Q: What does ωB97M-V/SMD//B3LYP-D4 give for the aqueous peroxyacetic-acid/HF oxidation of the Ge-Si bond in GeH(SiH3)2-SiH3 (a SiGe cluster model) (microsolvated by 3 additional waters, 1 M etchant with its components preassociated, oxidation in a single step) (remark: this method missed its lab check)?
A: The relative Gibbs energy of the pre-reactive complex (25 °C, separated reactants as zero) is 26.6 kJ mol⁻¹, the transition-state Gibbs free energy relative to separated reactants, Ge-O and Si-O formation, Ge-Si and O-O cleavage and 4 H transfers at 25 °C is 118.4 kJ mol⁻¹ and the G(product complex) − G(separated reactants) at 25 °C is -395.8 kJ mol⁻¹.

Q: What does RPBE on r²SCAN geometries give for Zn substituting for Ru in amorphous Ru50Ta50 (averaged over the different sites) (remark: not checked against measurements; a learned potential made the glass; only 2 sites gave a value)?
A: The substitutional defect formation energy (bulk Zn and bulk Ru reservoirs) is 0.26 eV.

Task: estimate the LAK with a full core hole on r²SCAN geometries result for an O atom (neighbours Ga at 1.79 Å (which has 4 O), Zn at 1.87 Å (4 O), Zn at 1.93 Å (4 O)) in a-GaZnO (Ga:Zn = 1:2) (pristine, quenched model 2, 1 eV broadening, energies calibrated against the measured ZnO peak) (remark: not checked against measurements; a learned potential made the glass).
Answer: absolute height of the 1st of 2 peaks in the oxygen K-edge absorption spectrum 1.03 Mb and O K-edge XAS intensity at the top of peak 2 of 2 (as a cross section) 0.36 Mb

Q: What does rev-vdW-DF2 give for atomic H adsorbed on Ru(0001) precovered with 1.9 cod per nm² (1.59 nm² cell, cod: 1,5-cyclooctadiene) (remark: this method missed its lab check on clean surfaces)?
A: The formation energy E_f with respect to gaseous H2 is -0.50 eV.

Q: What does r²SCAN molecular dynamics give for one impact of a neutral 25 eV Ar atom on β-Si3N4(0001) slab functionalized with 6.0 NH2 and 6.0 NH per square nanometre, onto which 5.3 HCl per square nanometre were added (incident along the normal, on a line that passes 1.56 Å from Cl 2.5 Å above the top and 0.60 Å from H 0.7 Å above the top, slab at 0 K, depths below the host's highest atom, negative above it) (remark: one trajectory, not a mean)?
A: The E_kin of the slab at 1.2 fs is 0.00 eV, the E_kin of the slab at 7.1 fs is 0.00 eV, the E_kin of the slab at 13 fs is 0.01 eV, the E_kin of the slab at 19 fs is 0.26 eV, the E_kin of the slab at 25.3 fs is 1.99 eV and the E_kin of the slab at 32.1 fs is 4.56 eV.

Task: estimate the ωB97X-D3(BJ) result for the product complex for the gas-phase ligand-exchange reaction RhCl3 + Ga(CH3)3 → Rh(CH3)Cl2 + Ga(CH3)2Cl (calculated as a singlet).
Answer: Rh–Cl distance (bond broken in the reaction) 2.72 angstrom, Mayer bond order of the Rh–Cl bond broken in the reaction 0.28, Ga–C distance (bond broken in the reaction) 4.03 angstrom, Mayer bond order of the Ga–C bond broken in the reaction 0.00, r_Rh–C (bond formed during the reaction) 2.00 angstrom and Rh-C Mayer bond order (bond formed by the reaction) 1.06

Q: What does HSE06 on r²SCAN geometries give for a Zn atom (bonded to 3 O; to 4 O without the defect; 2.07 Å from the defect) at an O vacancy (charge +2; the missing O was bonded to 3 Zn; nearest metals Zn at 2.1 Å, Zn at 2.2 Å, Zn at 2.8 Å, Zn at 2.8 Å and Zn at 3.2 Å) in a-InZnO (In:Zn = 1:2) (remark: such values missed their lab check; a learned potential made the glass)?
A: The nuclear quadrupole coupling constant C_Q of ⁶⁷Zn is 53.1 MHz.

Q: What does DD-RSH-CAM give for Rh on Al's site in Al8SbAs7 in F-43m (an ordered alloy, on the 16e site with 3 As + 1 Sb neighbours at a mean 2.49 Å)?
A: The r_min(Rh–As), charge state q = -1 is 2.39 angstrom and the rhodium displacement from the lattice site in the -1 charge state is 0.28 angstrom.